Formula & Space group & System & Method & Remark & Result \\
\hline
In-Zn-O in the amorphous phase (In:Zn at. ratio 5:1) & - & O atom (bonded to 3 In and 1 Zn; 2.74 Å from the defect) at an O vacancy with one H 3.7 Å away (charge -1; as H on metal; the missing O was bonded to 3 In; the metals nearest to the vacant site are In at 1.9 Å, In at 2.0 Å, In at 2.4 Å, In at 2.7 Å and Zn at 4.0 Å) & r2SCAN meta-GGA & not checked against measurements; a learned potential made the glass; the structure isn't a minimum in HSE06; it may ionize in a larger cell; metals trap two of the electrons, and in HSE06 such forms are almost never as stable as charge +1; without the cell's charged background, about 0.2 eV higher per unit of positive charge; with the core hole its sign may differ & O 1s binding energy shift in the initial-state approximation, relative to the O mean in the pristine film 0.14 eV; initial-state O 1s core-level binding energy shift relative to the same atom in the defect-free structure -0.19 eV \\
dissociation of adsorbed Si2H6 into SiH3SiH2* and H* on Ni-terminated δ-Ni2Si(100) (lattice parameters b < a < c) bearing 13.4 Si atoms per nm² & - & in-plane cell area 1.05 nm² & rev-vdW-DF2 & the surface itself rearranges & Si-H bond length in the transition state (breaking bond) 1.82 angstrom; transition-state imaginary-mode wavenumber with immobile slab atoms, sign dropped 297 cm-1; net adsorbate charge at the transition state from Bader analysis -0.35 e; zero-point energy correction to the forward activation energy -0.07 eV \\
ring-opening reaction of cyclo[CCHCHCHCHCH]* to adsorbed CHCHCHCHCHC over Co(0001) & - & - & rev-vdW-DF2 & this method missed its lab check & forward activation barrier from the adsorbed reactant 0.70 eV \\
alpha-Al2O3 & R-3c & N on O's site next to Zr on Al's site, in its lowest form at each charge & HSE06 hybrid DFT & the supercell may bias an open shell's anisotropy; not checked against measurements & ΔEf (q = -1, EF = E_VBM) at a hydrostatic volume change ΔV/V0 = -1.5% 367 meV; ΔEf (q = -1, EF = E_VBM) at a hydrostatic volume change ΔV/V0 = +1.5% -358 meV; change in defect formation energy at -2% biaxial strain in the (001) plane for charge state -1, with the Fermi level at the VBM 825 meV; change in defect formation energy at +2% biaxial strain in the (001) plane for charge state -1, with the Fermi level at the VBM -1013 meV; strain-induced shift in formation energy for the lowest-energy defect orientation, uniaxial stress along [100], -1% strain, q = -1, EF = E_VBM 116 meV; strain-induced shift in formation energy for the lowest-energy defect orientation, uniaxial stress along [100], +1% strain, q = -1, EF = E_VBM -198 meV \\
lanthanum-doped ZrO2, antipolar orthorhombic phase (Pbca), 6.25% of cation sites doped, 1.56% of oxygen sites vacant as compensation & - & Zr30La2O63 SQS supercell, one configuration, matched to the polar phase's (111) plane at -3% biaxial strain, own lowest-energy orientation & r²SCAN+rVV10 & not checked against measurements & total energy relative to the ferroelectric orthorhombic (Pca2_1) film -0.6 meV per formula unit \\
SnSSe (Se-Sn-S from the bottom) on HfSe2 bilayer sliding from AbC AcB to AbC BaC stacking & - & atomic planes listed from the bottom, A/B/C for anions, layers strained to share one in-plane unit cell & rev-vdW-DF2 & not checked against measurements; sensitive to the choice of valence shells & interlayer binding energy in AbC AcB stacking 18.74 meV/Å²; Eb for sliding out of AbC AcB stacking 22.33 meV per unit cell; areal sliding energy barrier out of AbC AcB stacking 1.838 meV/Å²; Eb for sliding out of AbC BaC stacking 7.44 meV per unit cell; interlayer shear strength τs out of AbC AcB stacking 382 MPa \\
Sc(Me-amd)Cp2 adsorbed on Al/Sc-terminated Al3Sc(111) precovered with 2.0 (Cp) per nm² & - & 2.03 nm² cell, Me-amd: N,N'-dimethylacetamidinate & rev-vdW-DF2 & this method missed its lab check on clean surfaces & E_ads (negative if bound) -1.04 eV; weakening of adsorption relative to the clean surface (positive if weaker) 0.21 eV \\
zinc blende GaP & F-43m & Mg-Mg pair (Mg_Ga–Mg_Ga), charge -1, spin 1/2, about C2v symmetry, nucleus: Ga with 4 P at 2.33 to 2.37 Å, 4.47 Å from the atom with the most spin, mean of 4 alike & DD-PBE0 on HSE06 geometries & probably depends on the cell's size; the isotropic part lacks core polarization & Fermi contact term for ⁶⁹Ga -16.3 MHz; b(⁶⁹Ga) (axial hf term, A∥ = a + 2b) -0.55 MHz \\
zinc telluride ZnTe & F-43m & shear plane (111), shear direction [11-2], remaining stresses zero & RPBE & - & true stress in shear at 42% strain 3.30 GPa; true stress in shear at 45.5% strain 3.41 GPa; true stress in shear at 49% strain 3.49 GPa; true stress in shear at 50.7% strain 3.50 GPa; true stress in shear at 51.6% strain 3.49 GPa \\
bare Pt(111) & - & ordered monolayer of the amine C10H6F17N (R-NH2 → RNH2*, R = 1H,1H,2H,2H-perfluorodecyl) & rev-vdW-DF2 & not checked against measurements; a small difference, which magnifies errors & energy change per molecule added on taking the packing density from 2.50 to 3.00 per nm² (negative if energy is released) -1.1 eV; energy change per molecule added on taking the packing density from 3.00 to 3.75 per nm² (negative if energy is released) -1.3 eV \\
In-Ga-O in the amorphous phase (In:Ga at. ratio 1:5) & - & Ga atom (bonded to 5 O; 3.88 Å from the defect) at interstitial H (charge +1; as a hydroxyl; nearest metals Ga at 2.2 Å, Ga at 2.5 Å, In at 2.6 Å, Ga at 2.8 Å and Ga at 3.0 Å) & r2SCAN meta-GGA & such values missed their lab check; a learned potential made the glass & ⁷¹Ga quadrupole coupling C_Q (eQV_zz/h) 24.8 MHz; EFG tensor asymmetry 0.57 \\
monoclinic HfO2 & P21/c & Al on Hf's site next to Si on Hf's site, charge 0, spin 1/2, about C1 symmetry, nucleus: Hf with 7 O at 2.05 to 2.20 Å, 2.2 Å from the atom with the most spin & DD-PBE0 on HSE06 geometries & a lower, rearranged state exists; the isotropic part lacks core polarization & isotropic hyperfine coupling constant of ¹⁷⁷Hf -17.7 MHz; ¹⁷⁷Hf dipolar HFC A_dip (A∥ = A_iso + 2A_dip) -0.92 MHz \\
α-quartz GeO2 & P3121 & Al on Ge's site, net spin 2 μB at charge +1 and 1 μB at charge 0, in a metastable form at charge +1 & r2SCAN meta-GGA & one charge would lose its carrier to a band; from an extrapolated curve; such barriers missed their lab check, and real ones can be far lower & height of the crossing point above the initial-state minimum in the configuration coordinate diagram, hole capture at q = 0 0.15 eV; Marcus barrier for hole capture in charge state 0 0.16 eV \\
clean InP(110) surface & - & N atom (bonded to 2 C, and to In of the surface) of intact adsorbed pyridine, θ = 0.68 nm⁻² & PBEsol ΔSCF on r²SCAN+rVV10 geometries & not checked against measurements; less sure, as electrons probably drifted into a level that the hole pulls down & N 1s core-level shift vs. N bonded to 2 C in gas-phase pyridine -0.01 eV \\
A-type La2O3 & - & Ge on the La site (Ge_La), charge -2, spin 1/2, about C1 symmetry, nucleus: O with 1 Ge at 1.98 Å and 5 La at 2.61 to 2.97 Å, 1.98 Å from the atom with the most spin & PBEsol on HSE06 geometries & this charge is never the stable one & isotropic hyperfine interaction with the oxygen-17 nucleus -1.42 MHz; uniaxial hyperfine constant b of the oxygen-17 nucleus (A∥ = a + 2b) -6.50 MHz; CQ(¹⁷O) -3.04 MHz; Voronoi atomic spin population ρ 0.056 electrons \\
CH3F adsorbed on Si/Ti-terminated Ti5Si3(0001) & - & - & optB88-vdW//rev-vdW-DF2 & the same calculation in rev-vdW-DF2 missed its lab check on binding energies; the program warned about an electronic state & harmonic ΔG_ads at 200 °C, 10 Pa 0.47 eV; harmonic ΔG_ads at 300 °C, 10 Pa 0.69 eV; harmonic ΔG_ads at 400 °C, 10 Pa 0.89 eV \\
titanium silicide TiSi & Pnma & solute Ir atoms, rich limits from the elemental reference phases or the onset of spontaneous vacancy formation, neglecting secondary compound phases & RPBE on r²SCAN geometries & not checked against measurements & equilibrium interstitial diffusion activation energy Q in the Ti-rich limit, measured from its lowest-energy site 5.26 eV; equilibrium interstitial diffusion activation energy Q in the Si-rich limit, measured from its lowest-energy site 4.25 eV \\
gaseous ZrCl(NH2) & - & name: amidochlorozirconium & G0W0@ωB97X-D3(BJ)//ωB97X-D3(BJ) & not checked against measurements; a ground state's spin is unsure & negative of the energy of occupied level 7 relative to vacuum, counted from the highest, degenerate levels grouped 16.4 eV; negative of the energy of occupied level 8 relative to vacuum, counted from the highest, degenerate levels grouped 23.7 eV; negative of the energy of occupied level 9 relative to vacuum, counted from the highest, degenerate levels grouped 25.9 eV; negative of the energy of occupied level 10 relative to vacuum, counted from the highest, degenerate levels grouped 36.3 eV; negative of the energy of occupied level 11 relative to vacuum, counted from the highest, degenerate levels grouped 37.3 eV \\
intermediate in the gas-phase ligand-exchange reaction TaF5 + In(CH3)3 → Ta(CH3)F4 + In(CH3)2F & - & singlet, with both the reactant and the product bonds & PBE0-D3(BJ)//ωB97X-D3(BJ) & not checked against measurements & 298 K enthalpy referenced to the isolated reactants -65.3 kJ mol⁻¹ \\
silanol-terminated SiO2 (α-cristobalite, (101) face) with 4.9 single ≡Si–OH sites per nm² & - & C atom (bonded to 2 H and 2 C; one of 3 alike) of intact adsorbed Y(EtCp)3, θ = 0.61 nm⁻² & PBEsol ΔSCF on r²SCAN+rVV10 geometries & its lab check passed, but had no case like this & C 1s binding energy (referenced to the vacuum level of the adsorbate-free surface, calibrated to one measured line) 290.04 eV \\
the gas-phase protolysis TaH2(CH3O)3 + H2 → TaH3(CH3O)2 + CH3OH & - & - & PW6B95-D3(BJ)//ωB97X-D3(BJ) & the same calculation in ωB97M-V missed its lab check on activation energies; the saddle lies below the separated products & enthalpic barrier at 298 K from infinitely separated reactants along the singlet reaction path 113.5 kJ mol⁻¹ \\
association complex formed by CrO2Cl2 and AlI3 in the gas phase before they exchange ligands to yield CrO2ClI and AlClI2 & - & in the singlet electronic state & r²SCAN-D4//ωB97X-D3(BJ) & not checked against measurements & 298 K enthalpy referenced to the isolated reactants -78.4 kJ mol⁻¹ \\
CCCHCHCO* dissociation into CHCHCC* and CO* on Ir(100) & - & - & optB88-vdW//rev-vdW-DF2 & not checked against measurements & reaction energy with each species adsorbed separately -0.87 eV \\
Ga-Zn-O in the amorphous phase (Ga:Zn at. ratio 2:1) & - & O atom (bonded to 3 Ga; 2.71 Å from the defect) at an O vacancy holding two H (charge 0; as two H on metals; the missing O was bonded to 2 Ga and 1 Zn; nearest metals Ga at 1.7 Å, Ga at 1.9 Å, Zn at 2.0 Å, Zn at 3.0 Å and Ga at 3.1 Å) & LAK on r²SCAN geometries & such values missed their lab check; a learned potential made the glass & C_Q (e²qQ/h) of ¹⁷O 4.91 MHz \\
gaseous WCl3(NH2) & - & name: amidotrichlorotungsten & binary-encounter-Bethe (BEB) theory on G0W0 levels//ωB97X-D3(BJ) & not checked against measurements & total electron-impact ionization cross section at 8 eV 0.0235 Å²; total electron-impact ionization cross section at 10 eV 0.368 Å²; total electron-impact ionization cross section at 12 eV 0.867 Å²; total electron-impact ionization cross section at 15 eV 3.36 Å²; total electron-impact ionization cross section at 20 eV 7.90 Å²; total electron-impact ionization cross section at 30 eV 13.7 Å² \\
w-AlN & - & Ru on the Al site (Ru_Al), q = -2, spin state 2S = 3 & r2SCAN meta-GGA & - & minimum principal value of the onsite force-constant tensor Φii of the ruthenium atom 7.3 eV/Å²; Ru self-force constant in the principal direction of intermediate stiffness 7.3 eV/Å²; Ru self-force constant along the stiffest principal axis 12.3 eV/Å² \\
MoCl5/hydroxylated bixbyite In2O3(111), bridging OH density 3.4 nm⁻² & - & intact molecule, surface coverage 0.56 nm^-2 & r²SCAN+rVV10 & partly dissociated, with a bond stretched by over 18%; at best metastable, as a reacted form is lower in r2SCAN+rVV10; a bond of the surface opens & closest bonding distance of adsorbate Cl to surface In 2.62 angstrom; closest bonding distance of adsorbate Mo to surface O 1.73 angstrom; largest change in Mo-Cl bond length on adsorption 0.465 angstrom \\
layered hexagonal (held flat) ZnO with Cd on 25% of the cation sites & - & clamped to the wurtzite phase's (0001) plane at +3% biaxial strain, one quasi-random Zn36Cd12O48 cell & HSE06 on r²SCAN+rVV10 geometries & not checked against measurements & ΔE relative to the wurtzite film 136.0 meV per formula unit \\
hafnon (HfSiO4) & - & Y-Ti pair (Y_Hf–Ti_Hf), charge 0, spin 1/2, about C1 symmetry, nucleus: O with 1 Si at 1.62 Å and 2 Hf at 2.20 to 2.26 Å, 4.53 Å from the atom with the most spin & r²SCAN on HSE06 geometries & - & CQ(¹⁷O) 3.45 MHz; Voronoi atomic spin population ρ 0.030 electrons \\
NiAl intermetallic & Pm-3m & shear plane (112), shear direction [11-1], remaining stresses zero & DFT (PBEsol) & - & true stress in shear at 1.4% strain 0.74 GPa; true stress in shear at 3.5% strain 1.98 GPa; true stress in shear at 7% strain 4.32 GPa; true stress in shear at 10.5% strain 6.96 GPa \\
hafnium zirconium oxide HfZrO4 & Pc & N on the O site (N_O), on the O sublattice with 2 Hf and 2 Zr neighbours, average bond length 2.19 Å, total magnetization 1 μB for q = 0 and 0 μB for q = -1, in a metastable structure at q = 0 & HSE06 + one-dimensional multiphonon theory & one charge is never the lowest (negative U); the host also self-traps holes; from an extrapolated curve; near or past the s-wave limit, so it only shows fast capture; depends on where the coupling is taken; such values missed their lab check badly, and real capture can be far faster & direct multiphonon hole capture cross-section at 300 K, charge state -1 2.2e-14 cm²; direct multiphonon hole capture cross-section at 150 K, charge state -1 3.4e-14 cm²; direct multiphonon hole capture cross-section at 450 K, charge state -1 1.8e-14 cm²; nonradiative hole capture coefficient at 300 K, direct multiphonon emission, for a centre initially in charge state -1 1.6e-07 cm³/s; activation energy of the hole capture cross section near 300 K for charge state -1 -0.01 eV \\
C & Fd-3m & Au on C's site, net spin 1 μB at charge +2 and 2 μB at charge +1 & HISS & the spin is unsure; this method missed its lab check & (2+/1+) defect level above the top of the valence band 0.78 eV; (2+/1+) defect level below the bottom of the conduction band 5.24 eV \\